DFT results

Ba5CaAu3 (P2/m)
functional: r²SCAN
maximum ρλ over the transport axes: 58.2 ×10⁻¹⁶ Ω m²

NaYbSO4F (C2/c)
functional: r²SCAN
mean atomic volume: 14 Å³ per atom

Ta2AuS6 (C2/m)
functional: r2SCAN+rVV10
elastic constant C46: -2.7 GPa

MgSbSe2Br (C2/m)
functional: r2SCAN+rVV10
centre of gravity of the occupied Br 4p states with respect to the top of the valence band: -2.12 eV

GaSbTe3 (P21/m)
functional: r2SCAN+rVV10
theoretical Eg (direct): 0.46 eV
theoretical band gap in the presence of spin-orbit coupling: 0.18 eV

Ca2InGaSe5 (Cmc21)
functional: r2SCAN+rVV10
me*: 0.38 m_0

In2Ca3Sb4 (Pnnm)
functional: r2SCAN+rVV10
E_f: -0.8 eV atom⁻¹

HgCr2Se4 (Fd-3m)
functional: r²SCAN
mean atomic volume: 23 Å³ per atom

CdPb2Cl6 (Pnnm)
functional: r2SCAN+rVV10
E_hull: 62 meV per atom
cohesive energy Ec: 3.10 eV atom⁻¹
calculated density: 4.54 g/cc
ΔHf (incl. SOC): -1.319 eV atom⁻¹

C18H13Cl2NO2 (P-1)
functional: r2SCAN+rVV10
avg. Bader vol. (C): 9.8 Å3
avg. Bader vol. (H): 6.5 Å3
avg. Bader vol. (O): 16.1 Å3
avg. Bader vol. (N): 15.4 Å3
avg. Bader vol. (Cl): 30.9 Å3

zirconium(IV) oxide (ZrO2) (Pbca)
functional: r²SCAN
me*: 1.00 m_0

C4AF (Ca2FeAlO5) (Pnma)
functional: r2SCAN+U
E_f: -2.9 eV atom⁻¹
experiment: Ca4Al2Fe2O10 (Ima2): formation enthalpy -5080 kJ/mol (298 K)

Au2SrO4 (I41/a)
functional: r²SCAN
theoretical electronic band gap: 1.9 eV

LiSbB2O6 (P21/c)
functional: r²SCAN
number of electrons in occupied 2p states per O atom: 5.0
centre of gravity of the occupied O 2p states with respect to the top of the valence band: -2.86 eV

Bi3Zr4 (I-43d)
functional: r²SCAN
bulk modulus B: 98 GPa

Hf2TaFe (P4/mmm)
functional: r²SCAN
PDOS(EF) of hafnium 5d orbitals per eV per atom of Hf: 0.58
PDOS(EF) of tantalum 5d orbitals per eV per atom of Ta: 0.87
PDOS(EF) of iron 3d orbitals per eV per atom of Fe: 0.49

PdAsTe (P213)
functional: r²SCAN
reflectivity at 450 nm: 58 %
reflectivity at 550 nm: 49 %
reflectivity at 633 nm: 52 %
reflectivity at 650 nm: 52 %

Bi2AgPt (P-3m1)
functional: r2SCAN+rVV10
remark: metallic, and in good metals electrons carry most of the heat
ratio of bulk modulus to shear modulus: 3.59
longitudinal elastic wave velocity (vl): 3.08 km/s
transverse elastic wave velocity vt: 1.39 km/s
Debye velocity: 1.57 km/s
Debye temperature: 161 K
κ_min: 0.39 W/mK

Ba3Y2MoO9 (C2/c)
functional: r²SCAN
average partial charge on barium by Bader partitioning: 1.58 e
average partial charge on yttrium by Bader partitioning: 2.18 e
average partial charge on molybdenum by Bader partitioning: 2.87 e
average partial charge on oxygen by Bader partitioning: -1.33 e

SnIn4Te5 (I4/mmm)
functional: HSE
theoretical electronic band gap: 0.0 eV

Al2Pt9Rh (P4/mmm)
functional: r²SCAN
elastic constant C11: 329 GPa
elastic constant C12: 214 GPa
elastic constant C13: 206 GPa
elastic constant C33: 339 GPa
elastic constant C44: 94.8 GPa
elastic constant C66: 104 GPa

C36H44 (P-1)
functional: r2SCAN+rVV10
average partial charge on carbon by Bader partitioning: -0.01 e
average partial charge on hydrogen by Bader partitioning: 0.01 e

Al4Ag8La (I4/mmm)
functional: r²SCAN
maximum ρλ over the transport axes: 17.3 ×10⁻¹⁶ Ω m²

ZnSr2Ba8 (Immm)
functional: r²SCAN
saturation magnetic polarisation Js: 0.013 T
Fermi-level spin polarization: 7 %

RbCoAsF6 (P1)
functional: r2SCAN+U
shortest As–F distance: 1.76 Å
shortest Co–F distance: 1.88 Å
shortest Rb–F distance: 2.73 Å

GdCsTe3O8 (R-3)
functional: r²SCAN
theoretical Eg (direct): 3.87 eV
theoretical band gap in the presence of spin-orbit coupling: 3.78 eV

W2RuTe4 (P1)
functional: r2SCAN+rVV10 shifted to the HSE06 gap
theoretical blueshift of the absorption onset from the bandgap: 0.26 eV
direct absorption edge (α = 10 μm⁻¹): 1.00 eV
optical absorption coefficient for vertical transitions at a wavelength of 589 nm: 30 per μm
limiting efficiency of a 0.5-micrometre-thick solar cell based on the direct absorption spectrum: 13.9 %

ditechnetium heptoxide (Tc2O7) (Pbca)
functional: r2SCAN+rVV10
me*: 5.00 m_0

UNa2Te3 (C2/m)
functional: r2SCAN+rVV10
mean atomic volume: 32 Å³ per atom

AuAgPd2Ba6 (R3)
functional: r²SCAN
avg. Bader vol. (Ba): 39.2 Å3
avg. Bader vol. (Pd): 46.1 Å3
avg. Bader vol. (Ag): 50.8 Å3
avg. Bader vol. (Au): 49.7 Å3

Co2CrTi3 (Cmmm)
functional: r²SCAN
remark: metallic, and in good metals electrons carry most of the heat
ratio of bulk modulus to shear modulus: 1.85
longitudinal elastic wave velocity (vl): 5.98 km/s
transverse elastic wave velocity vt: 3.35 km/s
Debye velocity: 3.73 km/s
Debye temperature: 465 K
κ_min: 1.2 W/mK

IrPSe (Pmn21)
functional: r²SCAN
theoretical Eg (direct): 1.67 eV
theoretical band gap in the presence of spin-orbit coupling: 0.93 eV